formula, symmetry, method, result
Li3AgNp2Se6, C2/m, r²SCAN, crystal binding energy relative to isolated atoms 4.02 eV atom⁻¹; density ρ 6.47 g/cc
Bi4FeS7, C2/m, r²SCAN, crystal binding energy relative to isolated atoms 3.29 eV atom⁻¹
RbK2U2S7, Cmcm, r2SCAN+rVV10, crystal binding energy relative to isolated atoms 4.54 eV atom⁻¹; density ρ 4.14 g/cc
Li2ZnNpF8, Cmmm, r²SCAN, crystal binding energy relative to isolated atoms 4.63 eV atom⁻¹; density ρ 5.25 g/cc